Simulation summary

According to transition-state theory on r²SCAN+rVV10, the reaction O-Si(nPr)Cl2* + H2O → O-Si(nPr)Cl(OH)* + HCl (co-reactant's ligand exchange; following O-H* + Si(nPr)Cl3 → O-Si(nPr)Cl2* + HCl; the grafted Si is bonded to one O of the surface) on amorphous SiO2 with a surface OH concentration of 4.1 per nm² (periodic surface cell, 1.45 nm²) (remark: this method missed its lab check on barriers; a lower path may exist; one patch of a glass that a learned potential made) has a log10 k (s⁻¹) for barrier crossing from the adsorbed state, 300 °C of 4.6 and a log10 k (s⁻¹) for barrier crossing from the adsorbed state, 400 °C of 5.6.